Computed values

PBEsol, with HSE06's band energies run on Na2PtH4 (I4/mmm), carriers: electrons finished: μ_e (best axis, full e–ph matrix elements) = 43 cm²/Vs, μ_n in the basal plane of a hexagonal, trigonal or tetragonal structure = 32 cm²/Vs, mobility of electrons along the unique axis c of a uniaxial crystal = 43 cm²/Vs, electron weighted mobility μ_w (mobility × DOS mass^(3/2)) = 14 cm²/Vs, τ_m (electrons) = 11 fs, absolute value of the Seebeck coefficient S at n = 10¹⁸ cm⁻³ (n-type, same model) = 400 μV K⁻¹